{"compound": "the aqueous reaction H2SO4 + Si(OH)3(OB(OH)2) → S(O)2(OH)(OB(OH)2) + Si(OH)4", "system": "undissociated molecules at 1 mol/L in pure water, no explicit solvent", "method": "ωB97M-V/C-PCM//B3LYP-D4", "remark": "checked against only a few measurements", "ΔrG(25 °C) [kJ/mol]": 16.7}
{"compound": "the aqueous reaction Si(NH2)2(SiH3)(NHSiH3) + H3PO4 → SiH3(NH2) + Si(NH2)2(SiH3)(OP(O)(OH)2)", "system": "undissociated molecules at 1 mol/L in pure water, no explicit solvent", "method": "ωB97M-V/C-PCM//B3LYP-D4", "remark": "checked against only a few measurements", "ΔrG(25 °C) [kJ/mol]": -53.1}
{"compound": "aqueous reaction H3PO4 + Al(OH)2(OAlF(OH)(H2O))(H2O) → P(O)(OH)2(OAlF(OH)(H2O)) + Al(OH)3(H2O)", "system": "1 mol dm⁻³ in pure water, undissociated forms, no explicit solvent", "method": "ωB97M-V/SMD//B3LYP-D4", "remark": "checked against only a few measurements", "ΔrG(25 °C) [kJ/mol]": 0.1, "electronic energy change of the reaction [kJ/mol]": 3.6}
{"compound": "aqueous reaction with reactants HCl and GeF(OH)3 and products HF and GeCl(OH)3", "system": "1 mol dm⁻³ in pure water, undissociated forms, no explicit solvent", "method": "LC-ωPBE-D3(BJ)/SMD//B3LYP-D4", "remark": "checked against only a few measurements; the continuum hydrates HF too weakly", "ΔrG(25 °C) [kJ/mol]": -3.2}
{"compound": "the aqueous reaction HF + Si(OH)3(N(SiH3)2) → SiF(OH)3 + SiH3(NHSiH3)", "system": "undissociated molecules at 1 mol/L in pure water, no explicit solvent", "method": "LC-ωPBE-D3(BJ)/SMD//B3LYP-D4", "remark": "checked against only a few measurements; the continuum hydrates HF too weakly", "ΔrG(25 °C) [kJ/mol]": -67.3}
{"compound": "reaction of Si(OH)(NH2)2(N(SiH3)2) with HF in water to yield SiF(OH)(NH2)2 and SiH3(NHSiH3)", "system": "1 mol dm⁻³ in pure water, undissociated forms, no explicit solvent", "method": "PBE0-D3(BJ)/SMD//B3LYP-D4", "remark": "checked against only a few measurements; the continuum hydrates HF too weakly", "ΔrG(25 °C) [kJ/mol]": -77.9}
{"compound": "the aqueous reaction H2O + GeH(GeH3)(SiH3)2 → GeH4 + GeH(OH)(SiH3)2", "system": "undissociated molecules at 1 mol/L in pure water, no explicit solvent", "method": "ωB97M-V/SMD//B3LYP-D4", "remark": "checked against only a few measurements", "ΔrG(25 °C) [kJ/mol]": 20.6, "electronic energy change of the reaction [kJ/mol]": 40.3}
{"compound": "reaction of Zr(OH)3(OSi(OH)3) with H2O in water to yield Si(OH)4 and Zr(OH)4", "system": "1 mol dm⁻³ in pure water, undissociated forms, no explicit solvent", "method": "ωB97M-V/C-PCM//B3LYP-D4", "remark": "checked against only a few measurements", "ΔrG(25 °C) [kJ/mol]": 12.4}
{"compound": "aqueous reaction with reactants HF and SiF3(SiH3) and products SiF4 and SiH4", "system": "1 mol dm⁻³ in pure water, undissociated forms, no explicit solvent", "method": "PBE0-D3(BJ)/SMD//B3LYP-D4", "remark": "checked against only a few measurements; the continuum hydrates HF too weakly", "ΔrG(25 °C) [kJ/mol]": -113.3}
{"compound": "the aqueous reaction HOCl + SiH(SiH3)3 → HCl + SiH(SiH3)2(OSiH3)", "system": "undissociated molecules at 1 mol/L in pure water, no explicit solvent", "method": "DLPNO-CCSD(T)/CBS//B3LYP-D4 plus ωB97M-V/SMD solvation", "remark": "checked against only a few measurements", "ΔrG(25 °C) [kJ/mol]": -395.2}
{"compound": "aqueous reaction with reactants H2O and SiH4 and products SiH3(OH) and H2", "system": "1 mol dm⁻³ in pure water, undissociated forms, no explicit solvent", "method": "DLPNO-CCSD(T)/CBS//B3LYP-D4 plus ωB97M-V/SMD solvation", "remark": "checked against only a few measurements", "ΔrG(25 °C) [kJ/mol]": -54.7}
{"compound": "the aqueous reaction H2O + Zr(OH)3(OZrF3) → ZrF3(OH) + Zr(OH)4", "system": "undissociated molecules at 1 mol/L in pure water, no explicit solvent", "method": "ωB97M-V/C-PCM//B3LYP-D4", "remark": "checked against only a few measurements", "ΔrG(25 °C) [kJ/mol]": 10.7}
{"compound": "aqueous reaction with reactants HF and SiCl(OH)2(OSiH3) and products HCl and SiF(OH)2(OSiH3)", "system": "1 mol dm⁻³ in pure water, undissociated forms, no explicit solvent", "method": "r²SCAN-D4/SMD//B3LYP-D4", "remark": "checked against only a few measurements; the continuum hydrates HF too weakly", "ΔrG(25 °C) [kJ/mol]": -46.5}
{"compound": "aqueous reaction with reactants H2O and SiH2(GeH3)2 and products SiH(OH)(GeH3)2 and H2", "system": "1 mol dm⁻³ in pure water, undissociated forms, no explicit solvent", "method": "ωB97M-V/SMD//B3LYP-D4", "remark": "checked against only a few measurements", "ΔrG(25 °C) [kJ/mol]": -44.1, "electronic energy change of the reaction [kJ/mol]": -31.4}
{"compound": "aqueous reaction H2O2 + H15FOSi10 (SMILES O[Si]1(F)[SiH]2[SiH2][SiH]3[SiH2][SiH]([SiH2]2)[SiH2][SiH]1[SiH2]3) → H2O + H15FO2Si10 (SMILES O[Si]1(F)O[SiH]2[SiH2][SiH]3[SiH2][SiH]([SiH2]2)[SiH2][SiH]1[SiH2]3)", "system": "1 mol dm⁻³ in pure water, undissociated forms, no explicit solvent", "method": "r²SCAN-D4/SMD//B3LYP-D4", "remark": "checked against only a few measurements", "ΔrG(25 °C) [kJ/mol]": -508.2}
{"compound": "aqueous reaction with reactants SiF(NH2)2(NHSiH3) and H2O2 and products SiH3(NH2) and SiF(NH2)2(OOH)", "system": "1 mol dm⁻³ in pure water, undissociated forms, no explicit solvent", "method": "LC-ωPBE-D3(BJ)/SMD//B3LYP-D4", "remark": "checked against only a few measurements", "ΔrG(25 °C) [kJ/mol]": -12.0}